PBE predicts that B2 N1 P1 (P-4m2, no. 115) (under uniaxial strain of +4.5% in the [001] direction, other dimensions fixed) has a total energy per atom referenced to zero strain of 26.26 meV per atom and a σ (uniaxial, tension positive) of 20.93 GPa.

GFN1-xTB (tight binding) predicts that iridium ([001] axis strained uniaxially by +2.4%) has a total energy per atom referenced to zero strain of 8.017 meV per atom and a σ (uniaxial, tension positive) of 6.216 GPa.

PBEsol gives C1 N1 Na1 O1 (R3m, no. 160) ((11-20) biaxial strain, ε = -2%) a total energy per atom referenced to zero strain of 2.717 meV per atom and an average in-plane stress (tensile positive) of -1.377 GPa.

LDA predicts that niobium ((001) biaxial strain, ε = +1.5%) (remark: doubtful) has a total energy per atom referenced to zero strain of 5.804 meV per atom.

Stillinger-Weber (force field) predicts that cadmium telluride ((001) biaxial strain, ε = +1.5%) has a total energy per atom referenced to zero strain of 2.197 meV per atom and an average in-plane stress (tensile positive) of 0.672 GPa.

non-SCC DFTB (tight binding) gives c-boron nitride ((001) biaxial strain, ε = +0.5%) a total energy per atom referenced to zero strain of 0.680 meV per atom and an average in-plane stress (tensile positive) of 3.398 GPa.

PET-OMAD-S (machine-learned potential) predicts that cubic cadmium selenide (F-43m, no. 216) (under biaxial strain of +1% in the (001) plane, other dimensions fixed) has a total energy per atom referenced to zero strain of 1.857 meV per atom and an average in-plane stress (tensile positive) of 1.035 GPa.

AM05+SOC gives rutile SnO2 (P42/mnm) (-2% biaxial strain in the (001) plane) a total energy per atom referenced to zero strain of 9.629 meV per atom and an average in-plane stress (tensile positive) of -6.167 GPa.

PET-OMAD-S (machine-learned potential) predicts that molybdenum phosphide (P-6m2, no. 187) ([0001] axis strained uniaxially by -0.8%) has a total energy per atom referenced to zero strain of 0.714 meV per atom and a σ (uniaxial, tension positive) of -2.068 GPa.

rigid-ion Morse (force field) gives B3 zinc oxide (under uniaxial strain of +2.4% in the [110] direction, other dimensions fixed) a total energy per atom referenced to zero strain of 4.581 meV per atom and a σ (uniaxial, tension positive) of 5.162 GPa.

MEAM (force field) predicts that molybdenum ([110]–[001] shear strain: +4.5%) has a total energy per atom referenced to zero strain of 11.36 meV per atom and a shear stress of 5.195 GPa.

PET-MAD-S 1.6+D3(BJ) (machine-learned potential) predicts that cadmium chloride (R-3m, no. 166) ([11-20] axis strained uniaxially by +0.8%) has a total energy per atom referenced to zero strain of 0.250 meV per atom and a σ (uniaxial, tension positive) of 0.387 GPa.

Stillinger-Weber (force field) predicts that zinc selenide ((001) biaxial strain, ε = +2.4%) has a total energy per atom referenced to zero strain of 7.794 meV per atom and an average in-plane stress (tensile positive) of 2.329 GPa.

GFN1-xTB (tight binding) predicts that indium nitride ((0001) biaxial strain, ε = -0.8%) has a total energy per atom referenced to zero strain of 0.924 meV per atom and an average in-plane stress (tensile positive) of -1.073 GPa.

GFN1-xTB (tight binding) predicts that Ge1 Si3 (Fmm2, no. 42) ([100] axis strained uniaxially by -1%) has a total energy per atom referenced to zero strain of 0.883 meV per atom and a σ (uniaxial, tension positive) of -1.198 GPa.

PBEsol gives Al2 Ga1 N3 (I4/mmm, no. 139) ([100] axis strained uniaxially by +3%) a total energy per atom referenced to zero strain of 10.70 meV per atom and a σ (uniaxial, tension positive) of 13.03 GPa.

MACE-MPA-0 (machine-learned potential) predicts that Al1 In1 O3 (R3m, no. 160) ((0001) biaxial strain, ε = +2.4%) has a total energy per atom referenced to zero strain of 12.21 meV per atom and an average in-plane stress (tensile positive) of 6.936 GPa.

PW91 gives Al1 N2 Sc1 (P3m1, no. 156) (under biaxial strain of +2.4% in the (0001) plane, other dimensions fixed) a total energy per atom referenced to zero strain of 16.14 meV per atom and an average in-plane stress (tensile positive) of 8.110 GPa.

PET-OMat-S (machine-learned potential) gives Al2 As1 Sb1 (P-4m2, no. 115) (under biaxial strain of +1.5% in the (001) plane, other dimensions fixed) a total energy per atom referenced to zero strain of 4.712 meV per atom and an average in-plane stress (tensile positive) of 1.813 GPa.

PET-MAD-S 1.6 (machine-learned potential) predicts that Heusler LiPd2Ge (Fm-3m, no. 225) ([001] axis strained uniaxially by -2%) has a total energy per atom referenced to zero strain of -0.105 meV per atom and a σ (uniaxial, tension positive) of 0.086 GPa.

PET-OMAD-S (machine-learned potential) predicts that Al1 As1 In1 P1 (Pmm2, no. 25) (under biaxial strain of -1.5% in the (001) plane, other dimensions fixed) has a total energy per atom referenced to zero strain of 5.217 meV per atom and an average in-plane stress (tensile positive) of -2.394 GPa.

r²SCAN gives C2 Hf1 Si1 (P-4m2, no. 115) ((001) biaxial strain, ε = +2%) a total energy per atom referenced to zero strain of 8.822 meV per atom and an average in-plane stress (tensile positive) of 5.286 GPa.

GFN1-xTB (tight binding) gives Al1 Ga1 P2 (P-4m2, no. 115) (under biaxial strain of +3.6% in the (110) plane, other dimensions fixed) a total energy per atom referenced to zero strain of 25.35 meV per atom and an average in-plane stress (tensile positive) of 4.748 GPa.

PBE+rVV10L predicts that NaInSe2 (R-3m) (+3.6% biaxial strain in the (0001) plane, other dimensions held) has a total energy per atom referenced to zero strain of 20.03 meV per atom and an average in-plane stress (tensile positive) of 3.415 GPa.

PBEsol predicts that cubic BaF2 (Fm-3m) (+1.5% uniaxial strain along [110]) has a total energy per atom referenced to zero strain of 0.915 meV per atom and a σ (uniaxial, tension positive) of 1.025 GPa.

SCAN predicts that Pb2 S2 Se1 Sn1 (I4/mmm, no. 139) ((001) biaxial strain, ε = +0.75%) has a total energy per atom referenced to zero strain of 1.312 meV per atom and an average in-plane stress (tensile positive) of 1.032 GPa.

LDA gives Al1 B1 P2 (P-4m2, no. 115) ((110) biaxial strain, ε = -2.25%) a total energy per atom referenced to zero strain of 11.18 meV per atom and an average in-plane stress (tensile positive) of -5.318 GPa.

PET-OMat-S (machine-learned potential) gives rock-salt BaSe (Fm-3m) (-3% uniaxial strain along [111]) a total energy per atom referenced to zero strain of 4.111 meV per atom and a σ (uniaxial, tension positive) of -1.131 GPa.

PET-MAD-S 1.6 (machine-learned potential) predicts that InAlN2 (R3m) (+0.5% biaxial strain in the (0001) plane) has a total energy per atom referenced to zero strain of 0.725 meV per atom and an average in-plane stress (tensile positive) of 1.785 GPa.

PBEsol predicts that indium phosphide ([001] axis strained uniaxially by +1.5%) has a total energy per atom referenced to zero strain of 1.022 meV per atom and a σ (uniaxial, tension positive) of 0.884 GPa.

MEAM (force field) gives platinum (under uniaxial strain of +4.5% in the [110] direction, other dimensions fixed) a total energy per atom referenced to zero strain of 30.44 meV per atom and a σ (uniaxial, tension positive) of 13.19 GPa.

revPBE+D3(BJ)+SOC predicts that B2PSb (R3m) (+1% biaxial strain in the (0001) plane) has a total energy per atom referenced to zero strain of 2.792 meV per atom and an average in-plane stress (tensile positive) of 3.140 GPa.